DFT-PBEsol gives the band of the O-H stretch of OH bonded to Si (one mode per cell) at the reacting site after the step O-H* + SiMe3(OEt) → O-SiMe2(OEt)* + CH4 on α-cristobalite SiO2(101) with 4.9 single silanols per nm² (1.6 nm² cell) (remark: not checked against measurements; the product may have lower forms; rough, from few k-points) an infrared intensity (per cell, summed over both in-plane directions) of 410 km/mol.

DFT-PBEsol predicts that the band of the Hf-O stretch of O bonded to two Hf (mixed with the antisymmetric Hf-O stretch of O bonded to four Hf; one mode per cell) at the reacting site after the step O-H* + Hf(OMe)4 → O-Hf(OMe)3* + MeOH on hydroxylated (1̄11) face of monoclinic-phase HfO₂ with singly coordinated OH at 2.3 nm⁻² and bridging OH at 2.3 nm⁻² (1.3 nm² cell) (remark: not checked against measurements; the product may have lower forms) has an infrared intensity (per cell, field normal to the surface) of 27 km/mol.

rev-vdW-DF2 gives the band of the antisymmetric Si-C stretch of CH3 bonded to Si (mixed with the rock of CH3 bonded to Si; skeletal bend at Si bonded to two C and two N; the higher in wavenumber of 2 such; one mode per cell) at the reacting site after the step N-H* + SiMe3(NMe2) → N-SiMe2(NMe2)* + CH4 on β-phase Si₃N₄ (0001) surface with areal densities of 6.0 NH₂/nm² and 6.0 NH/nm² (1.5 nm² cell) (remark: not checked against measurements; the product may have lower forms) an infrared intensity (per cell, field normal to the surface) of 8.2 km/mol.

DFT-PBEsol gives the band of the Si-H stretch of SiH bonded to three Si (2 modes per cell) beside the reacting site before the step SiH3CH3(g) → SiH3* + CH3* (at two bonded surface atoms (bare Si and bare Si)) on Si(110) covered with hydrogen except at the reacting site (1.3 nm² cell) (remark: not checked against measurements; rough, from few k-points) an infrared intensity (per cell, summed over both in-plane directions) of 120 km/mol.

DFT-PBEsol predicts that the band of the skeletal bend at C bonded to As and three C (mixed with the C-As stretch of AsH bonded to Al and C; bend of AsH bonded to Al and C; the higher in wavenumber of 2 such; one mode per cell) at the reacting site after the step AsH2C(CH3)3(g) → AsHC(CH3)3* + H* (at two bonded surface atoms (bare Al and bare As)) on clean AlAs(110) (1.4 nm² cell) (remark: not checked against measurements; the product may have lower forms) has an infrared intensity (per cell, field normal to the surface) of 0.1 km/mol.

rev-vdW-DF2 gives the band of the bend of OH bonded to three Mo (the lower in wavenumber of 2 such; one mode per cell) at the reacting site before the step OH* → O* + H* (earlier: OH is adsorbed alone) on clean Mo(110) (1.1 nm² cell) (remark: not checked against measurements) an infrared intensity (per cell, field normal to the surface) of 0.9 km/mol.

rev-vdW-DF2 gives the band of the antisymmetric C-H stretch of CH3 bonded to N (the higher in wavenumber of 2 such; 2 modes per cell) at the reacting site after the step SiMe3(NMe2) → SiMe3* + NMe2* on clean InP(110) (1.5 nm² cell) (remark: not checked against measurements; the product may have lower forms) an infrared intensity (per cell, field normal to the surface) of 5.1 km/mol.

DFT-PBEsol gives the band of the Si-H stretch of SiH bonded to three C (the higher in wavenumber of 2 such; 2 modes per cell) beside the reacting site before the step SiH4(g) → SiH3* + H* (at two bonded surface atoms (bare Si and bare C)) on otherwise H-terminated 4H-SiC(112̄0) (1.1 nm² cell) (remark: not checked against measurements) an infrared intensity (per cell, field normal to the surface) of 35 km/mol.

rev-vdW-DF2 gives the band of the antisymmetric deformation of CH3 bonded to O (2 modes per cell) at the reacting site before the step OMe* → O* + CH3* (earlier: OMe is adsorbed alone) on clean Ru(0001) (1.0 nm² cell) (remark: not checked against measurements) an infrared intensity (per cell, field normal to the surface) of 0.0 km/mol.

DFT-PBEsol predicts that the band of the O-H stretch of hydrogen-bonded OH bonded to Al and In (one mode per cell) at the reacting site after the step O-AlCl2* + H2O → O-AlCl(OH)* + HCl (earlier: AlCl3 monomer binds at O-H and loses Cl as HCl) on amorphous InGaZnO4 with 6.9 OH per nm² (1.2 nm² cell) (remark: not checked against measurements; one small patch, and a learned potential made the glass; the product may have lower forms) has an infrared intensity (per cell, field normal to the surface) of 190 km/mol.

r²SCAN+rVV10 predicts that the band of the O-H stretch of weakly hydrogen-bonded OH bonded to Al (4 modes per cell) at the reacting site before the step O-H* + MoO2Cl2 → O-MoO2Cl* + HCl on saturated AlN(101̄0) with one Al–OH bond per topmost Al and one N–H bond per topmost N (0.9 nm² cell) (remark: not checked against measurements) has an infrared intensity (per cell, field normal to the surface) of 56 km/mol.

rev-vdW-DF2 predicts that the band of the antisymmetric Al-O stretch of OH bonded to three Al (mixed with the bend of OH bonded to Al; motion of the slab's own bonds; 9 modes per cell) on hydroxylated (0001) surface of α-Al₂O₃ at OH coverages of 5.1 nm⁻² (terminal) and 5.1 nm⁻² (bridging) (1.4 nm² cell) (remark: not checked against measurements) has an infrared intensity (per cell, field normal to the surface) of 2.0 km/mol.

DFT-PBEsol gives the band of the rock of CH3 bonded to N (the 3rd highest in wavenumber of 3 such; one mode per cell) at the reacting site after the step SiMe3(NMe2) → SiMe3* + NMe2* on clean GaN(101̄0) (1.0 nm² cell) (remark: not checked against measurements; the product may have lower forms) an infrared intensity (per cell, field normal to the surface) of 0.0 km/mol.

r²SCAN+rVV10 gives the band of the bend of SH bonded to three Zn (the lower in wavenumber of 2 such; one mode per cell) at the reacting site after the step S-H* + HfCl4 → S-HfCl3* + HCl on H₂S-covered zinc-blende ZnS(110) (one molecule per topmost Zn, degree of dissociation into SH and H equal to 1/3) (1.2 nm² cell) (remark: not checked against measurements; the product may have lower forms; less sure, as it couples to atoms that were held) an infrared intensity (per cell, field normal to the surface) of 2.0 km/mol.

DFT-PBEsol predicts that the band of the symmetric C-H stretch of CH3 bonded to Si (3 modes per cell) at the reacting site after the step SiHMe3 → SiMe3* + H* on clean Ir(111) (1.0 nm² cell) (remark: not checked against measurements; the product may have lower forms) has an infrared intensity (per cell, field normal to the surface) of 0.1 km/mol.

r²SCAN+rVV10 predicts that the band of the antisymmetric Mo-C stretch of C bonded to Mo and O (mixed with the skeletal bend at C bonded to Mo and O; 2 modes per cell) at the reacting site after the step Mo(CO)6 → Mo(CO)5* + CO* on clean W(110) (1.1 nm² cell) (remark: not checked against measurements; the product may have lower forms) has an infrared intensity (per cell, field normal to the surface) of 1.3 km/mol.